1. diamond cubic Si (Fd-3m), Mn on Si's site, charge 0, spin 3/2, about C3v symmetry, nucleus: Si with 3 Si at 2.33 to 2.36 Å and 1 Mn at 2.48 Å, 2.48 Å from the atom with the most spin, mean of 3 alike: DD-PBE0 on HSE06 geometries (remark: may be spin-contaminated; the isotropic part lacks core polarization) isotropic HFCC of ²⁹Si 36.8 MHz, axial component b of the ²⁹Si hyperfine tensor (A∥ = a + 2b) 6.99 MHz